{"formula": "bare (111)-oriented palladium surface", "case": "surface Pd atom (bonded to 2 H and 9 Pd, and to Si of the adsorbate; 0.2 Å above the adsorbate-free surface's top heavy atom) beside reacted SiH4 (split into SiH (on Pd) and 3 × H (on Pd)), coverage 0.95 per nm²", "xc": "r2SCAN+rVV10", "remark": "other products may be lower", "bonded Pd–H distance [Å]": 1.86, "lower end of the Pd–Pd bond-length range [Å]": 2.78, "maximum bond distance r_max(Pd–Pd) [Å]": 2.88, "surface–adsorbate Pd–Si bond length [Å]": 2.28}